First-principles data

Q: What does DFT-r2SCAN give for SrB2H6 (R-3)?
A: The strongest Raman line between 1500 and 3000 cm⁻¹ is 2338 cm⁻¹, the scattering efficiency of the strongest Raman line between 1500 and 3000 cm⁻¹ is 477.2 10⁻⁹ per cm and steradian, the scattering efficiency of all the Raman lines between 1500 and 3000 cm⁻¹, longitudinal ones aside is 873.5 10⁻⁹ per cm and steradian and the share of the strongest Raman line between 1500 and 3000 cm⁻¹ in the spectrum's area is 47 %.

Q: What does DFT-r2SCAN give for RbAuH2 (I4/mcm)?
A: The strongest Raman line between 1500 and 3000 cm⁻¹ is 1990 cm⁻¹, the scattering efficiency of the strongest Raman line between 1500 and 3000 cm⁻¹ is 2516.0 10⁻⁹ per cm and steradian, the scattering efficiency of all the Raman lines between 1500 and 3000 cm⁻¹, longitudinal ones aside is 4312.6 10⁻⁹ per cm and steradian and the share of the strongest Raman line between 1500 and 3000 cm⁻¹ in the spectrum's area is 58 %.